Computed values

HSE predicts that Mg3(BO3)(OH)3 (P-6m2) has a computed direct band gap of 4.58 eV. HSE predicts that K$_2$ZnP (#166) has a computed direct band gap of 1.85 eV. r²SCAN gives TlYbZnCl$_7$ (#2) a computed direct band gap of 0.25 eV. HSE gives K$_3$NaAg$_4$(NO$_3$)$_4$F$_4$ (#1) a computed direct band gap of 4.13 eV. HSE predicts that Ni$_6$CoMn$_8$O$_{23}$F (#1) has a computed direct band gap of 2.66 eV and an energy above the convex hull of competing phases of 48 meV/atom. HSE gives BaFe$_2$O$_4$ (#88) a computed direct band gap of 2.12 eV. HSE gives Ca$_2$Si (#225) a computed direct band gap of 1.05 eV. Measurements on Ca2Si (Pnma) find a band gap of 0.9 eV (298 K). HSE gives MgSiO$_3$ (#12) a computed direct band gap of 6.68 eV. In experiments on MgSiO3 (enstatite, Pbca), the band gap is 8.8 eV (300 K, normal-incidence specular reflectance).